First-principles data

At the the study of a defect in DD-RSH-CAM (with r2SCAN+rVV10's lattice and size correction) level, the point defect H_i in byströmite (MgSb2O6) shows a formation energy of interstitial H⁺ at the valence-band top, from H2 gas, by DD-RSH-CAM of -3.11 eV.
According to the study of a defect in DD-RSH-CAM (with r2SCAN+rVV10's lattice and size correction), interstitial H in InSb3O6(PO4)2 (space group R-3m) has a formation energy of interstitial H⁺ at the valence-band top, from H2 gas, by DD-RSH-CAM of -4.61 eV.
According to the study of a defect in DD-RSH-CAM (with r2SCAN's lattice and size correction), the point defect H_i in AlSbO4 (space group P2/c) has a formation energy of interstitial H⁺ at the valence-band top, from H2 gas, by DD-RSH-CAM of -3.35 eV.
According to the study of a defect in DD-RSH-CAM (with r2SCAN+rVV10's lattice and size correction), the point defect H_i in Cd2RuCl6 (space group C2/m) has a formation energy of interstitial H⁺ at the valence-band top, from H2 gas, by DD-RSH-CAM of 0.44 eV.
At the the study of a defect in DD-RSH-CAM (with r2SCAN's lattice and size correction) level, the point defect H_i in InI (space group Cmcm) shows a formation energy of interstitial H⁺ at the valence-band top, from H2 gas, by DD-RSH-CAM of 0.82 eV.